First-principles data

H-covered Ge(001)-2×1, with its top layer of Si, band of the rock of SiH2 bonded to two Ge (2 modes per cell) at the reacting site before the step H* + H* → H2(g) (with both atoms from the first of two neighbouring top atoms that aren't dimerised (SiH-H and SiH-H); each site atom also has an outer H), computational cell 2.6 nm² in area / GGA-PBEsol / mean harmonic wavenumber weighted by IR intensity: 348 cm^-1
antiferrodistortive TiSrO3, substitutional Cu on the Ti site (Cu_Ti), charge -2, spin 1/2, about C1 symmetry, nucleus: Ti with 6 O at 1.86 to 2.06 Å, 3.84 Å from the atom with the most spin, mean of 2 alike / DD-PBE0 on HSE06 geometries (remark: some of the distortion may be the host's own) / Voronoi atomic spin population ρ: 0.013 electrons
bare monoclinic HfO2(-111) substrate, ordered monolayer of the phosphonic acid C12H27O3P (R-PO(OH)2 → RPO3H* + H*, R = dodecyl, H* on a surface anion), coverage 2.29 molecules nm⁻², 1 per surface cell / rev-vdW-DF2 (remark: this kind of calculation missed its lab check; protons moved, so the layer isn't quite the equation's product) / monolayer thickness (top atom of the uncoated surface to top atom of the molecules, excluding H): 8.4 Å
WBr2 adsorbed on Si-terminated tetragonal WSi2(112) / r²SCAN+rVV10//rev-vdW-DF2 (remark: the same calculation in rev-vdW-DF2 missed its lab check) / E_form (ref. W(s), HBr(g), H2(g)): -2.68 eV
HfCp2Me2 adsorbed on Ru(0001), with a quarter layer of O in hcp hollows (2×2), undissociated, 0.99 molecules/nm² / r²SCAN+rVV10 (remark: at best metastable, as a reacted form is lower in r2SCAN+rVV10) / net Bader charge of the adsorbate: 0.30 e / change in surface work function due to the adsorbate: -1.84 eV
amorphous SiO2 with 4.1 OH per nm², reaction O-H* + MoF6 → O-MoF5* + HF at a full inhibitor layer of bis(dimethylamino)dimethylsilane (bound by SiMe2(NMe2)2 + H* → SiC4H12N* + C2H7N; 2.1 per nm²), less one molecule per cell,, 1.45 nm² cell, gas at 10 Pa / transition-state theory on rev-vdW-DF2//r²SCAN+rVV10 (remark: not checked against measurements; one patch of a glass that a learned potential made; the reference layer relaxed to a lower form; the slab has a lower form; with estimated vibrations) / log10 of the reverse rate constant in s⁻¹ at 400 °C: 6.8 / log10 of the reaction probability per surface collision at 400 °C: -9.0
isolated neutral Cl–Mo atom pair, spin-polarized (unrestricted), lowest state found / scalar-relativistic Hartree-Fock (remark: unlike r2SCAN's) / excess of α over β electrons at an interatomic distance of 0.7 Å: 3 / excess of α over β electrons at an interatomic distance of 1 Å: 3 / excess of α over β electrons at an interatomic distance of 1.1 Å: 3 / excess of α over β electrons at an interatomic distance of 1.2 Å: 5 / excess of α over β electrons at an interatomic distance of 1.3 Å: 5
the gas-phase dissociative ionization e⁻ + i-C3F7OCH3 → (CF3)2CFOCH2 + H⁺ + 2 e⁻, parent molecule: heptafluoroisopropyl methyl ether / ωB97M-V//ωB97X-D3(BJ) / minimum energy thermochemically required for the reaction at 0 K: 17.69 eV
amorphous InGaZnO4 containing an H_i defect, mean over 7 sites with 1 In + 1 Ga around the site, Fermi level at the conduction band minimum, against ½H2 / HSE (remark: a learned potential made the glass; not checked against measurements) / E_form at charge -1 (only hydride sites included at charge -1): 1.16 eV
amorphous SiO2 on amorphous InGaZnO4 (model 2), O atom (bonded to 2 Si at 1.67 to 1.72 Å and 1 In at 2.28 Å; 4.9 Å from the defect's centre; 1.8 Å into the amorphous SiO2 from the interface) at an O vacancy (charge +2; 0.4 Å into the amorphous SiO2 from the interface) in a stack / r²SCAN ΔSCF on HSE06 geometries (remark: atoms' shifts narrowly missed their lab check; one small model of the interface; includes a wider rearrangement of the stack) / O 1s BE shift vs. the same atom without the defect: 1.46 eV
a shorted capacitor of polar (Pca21) Hf0.5Zr0.5O2 (001) between NbN(001) electrodes, 8 cation planes thick, ordered alloy, rock-salt NbN strained to fit the film, abrupt single-domain model, polarization counted from cubic fluorite / PBEsol on r²SCAN+rVV10 geometries (remark: not checked against measurements; the electrode is strained by up to 6.6%; the film became distorted at an interface) / out-of-plane internal field E_int in the film (positive if parallel to the polarization): -4.0 MV/cm
AlClI2 adsorbed on the Al/Ni termination of NiAl(110) / rev-vdW-DF2 (remark: this method missed its lab check; a pose with a barely broken bond is lower; some starts fell apart, so it may be short-lived) / E_ads (negative if bound): -1.94 eV / formation energy relative to Al(s), HCl(g), HI(g) and H2(g): -4.74 eV